Simulation summary

1. Sr₂PdCu (No. 160): SCAN+rVV10 formation energy per atom -0.4 eV per atom
2. YAg₄In (No. 216): SevenNet-l3i5 (machine-learned potential) (remark: without LO-TO splitting) top zone-centre optical mode 218 cm-1
3. V₂Ru₂PtAu₃ (No. 69): GGA-PBEsol near-Fermi-level density of states (DOS, window half-width ≈ 0.4 eV) 0.856 states/eV per atom, spin polarization around the Fermi energy 53.36 %, G_VRH 106.2 GPa, modulus of elasticity (Hill average) 277.1 GPa, maximum zone-centre phonon frequency ω_max of the modelled cell 236.3 cm-1, largest atomic spin magnetic moment 1.144 Bohr magnetons
4. CaZnCdGaAl (No. 5): DFT-LDA (remark: doubtful: it includes the strain energy of another functional's geometry) mixing enthalpy with respect to Imm2 CaZn₂GaAl and Imm2 CaCd₂GaAl 22.11 meV/atom
5. RuPdO₂ (No. 166): r2SCAN+rVV10 calculated bandgap energy 0.0 eV
6. CaRuRhP₂ (No. 119): GGA-PBEsol mean atomic volume 15 Å³/atom
7. SrHfO₃ (strontium hafnium oxide) (No. 63): r2SCAN+D3(BJ)-ATM calculated bandgap energy 3.6 eV; vs experiment: SrHfO3 (cubic perovskite, Pm-3m): band gap = 6.1 eV
8. Ba₂LaTaO₆ (No. 12): r²SCAN εs 38; vs experiment: Ba(La0.5Ta0.5)O3 (alloy): static permittivity = 37 (ceramic, microwave)
9. KCsS (No. 194): GGA-PBEsol (remark: without LO-TO splitting) top zone-centre optical mode 163 cm-1
10. ScZr₄Cu (No. 123): rVV10 near-Fermi-level density of states (DOS, window half-width ≈ 0.2 eV) 1.260 states/eV per atom
11. Li₂PbSSe₂ (No. 36): GGA-PBEsol K0 28 GPa
12. Zr₂N (No. 141), +1.5% biaxial strain in the (001) plane: r²SCAN mean atomic volume 17 Å³/atom